Simulation summary

At the a collision-limit estimate on CCSD(T)//PBE0-D3(BJ) level, the gas-phase reaction B(SH)3 → B(SH)2 + SH (remark: not checked against measurements) shows a log₁₀ of the upper-bound high-pressure-limit rate coefficient in s⁻¹ at 200 °C of -27.6, a log₁₀ of the upper-bound high-pressure-limit rate coefficient in s⁻¹ at 300 °C of -19.7 and a log₁₀ of the upper-bound high-pressure-limit rate coefficient in s⁻¹ at 400 °C of -14.0.
At the r²SCAN level, an O atom (bonded to 1 In, 2 Ga and 1 Zn; 2.98 Å from the defect) at an O vacancy (charge 0; the missing O was bonded to 2 In and 1 Ga; nearest metals Ga at 1.6 Å, In at 1.8 Å, In at 1.9 Å, In at 3.1 Å and Ga at 3.3 Å) in amorphous InGaZnO_x (In/Ga/Zn molar ratio 4/2/3) (remark: such values missed their lab check; a learned potential made the glass) shows a ¹⁷O quadrupolar coupling constant C_Q of -3.45 MHz and an EFG asymmetry parameter η of 0.86.
At the r²SCAN level, an O atom (neighbours Ga at 1.83 Å (which has 4 O), Ga at 1.92 Å (3 O), Ga at 2.04 Å (5 O), Ga at 2.29 Å (6 O); 2.67 Å from the defect) at an O vacancy (charge +1; the missing O was bonded to 3 Ga; nearest metals Ga at 1.9 Å, Ga at 2.4 Å, Ga at 3.0 Å, Ga at 3.2 Å and Ga at 3.7 Å) in amorphous Ga2O3 (a-Ga2O3) (remark: a learned potential made the glass; this form is never the stable one in HSE06) shows a Ns↑ − Ns↓ in the atom's PAW sphere of 0.008 electrons and a p-electron spin moment of the atom within its PAW sphere of 0.064 electrons.
According to r²SCAN, a Ga atom (with a share of the trapped electrons; neighbours O at 1.82, 1.90 and 1.93 Å; nearest metal In at 2.72 Å; 1.63 Å from the defect) at an O vacancy (charge 0; the missing O was bonded to 2 In and 1 Ga; nearest metals Ga at 1.6 Å, In at 1.7 Å, In at 2.5 Å, In at 3.5 Å and In at 3.5 Å) in melt-quenched amorphous InGaZnO4 (quench rate 270 K/ps) (remark: such values missed their lab check; a learned potential made the glass) has a quadrupole interaction constant C_Q of the ⁷¹Ga nucleus of 21.4 MHz and an EFG asymmetry parameter η of 0.71.